Calculated properties

We ran rev-vdW-DF2 on ordered HfS1.5Te0.5 (space group P3m1) and found that its second-order elastic constant C33 is 44.01 GPa, its second-order elastic constant C44 is 12.05 GPa and its polycrystalline Poisson's ratio ν (Hill average) is 0.230.
When Sc2Ir3PdSi4 (space group P-4m2) (constrained to the La2Ir3PdSi4 lattice) is calculated with PBEsol, the second-order elastic constant C33 is 179.4 GPa, the second-order elastic constant C44 is 31.07 GPa, the polycrystalline Poisson's ratio ν (Hill average) is 0.382, the longitudinal sound velocity vl (polycrystalline) is 4.157 km s⁻¹, the vt (polycrystal) is 1.815 km s⁻¹ and the Debye temperature ΘD from the average sound velocity is 235.2 K.
We ran r²SCAN on Ti2Ru2CoCuAl2 (space group P-4m2) and found that its second-order elastic constant C33 is 292.3 GPa, its second-order elastic constant C44 is 121.1 GPa, its polycrystalline Poisson's ratio ν (Hill average) is 0.288, its longitudinal sound velocity vl (polycrystalline) is 6.689 km s⁻¹, its vt (polycrystal) is 3.650 km s⁻¹ and its Debye temperature ΘD from the average sound velocity is 511.3 K.
When Ti2RuC (space group P6_3/mmc) is calculated with HSE06, the second-order elastic constant C33 is 387.6 GPa, the second-order elastic constant C44 is 33.92 GPa, the polycrystalline Poisson's ratio ν (Hill average) is 0.350, the longitudinal sound velocity vl (polycrystalline) is 6.871 km s⁻¹, the vt (polycrystal) is 3.304 km s⁻¹ and the Debye temperature ΘD from the average sound velocity is 477.7 K.